{"compound": "AsP5", "system": "sheet", "method": "PBEsol", "remark": "doubtful", "ionization energy [eV]": 4.9}
{"compound": "Y3Sc3C2 (yttrium scandium carbide)", "space_group": "C2", "method": "HSE06", "near-Fermi-level density of states (DOS, window half-width ≈ 0.4 eV) [states/eV per atom]": 0.758, "arithmetic mean of the Voigt and Reuss shear moduli [GPa]": 41.12, "VRH-averaged elastic modulus E [GPa]": 101.5, "highest Γ-point phonon frequency of the simulation cell [cm-1]": 462.0, "enthalpy of mixing ΔH_mix from the Immm end members Y3C and Sc3C [meV per atom]": 35.35, "polycrystalline Poisson's ratio ν (Hill average)": 0.235}